monoclinic Pb4SSeTe2 [Pm]
functional: LDA
remark: doubtful: it includes the strain energy of another functional's geometry
energy of formation: -0.39 eV/atom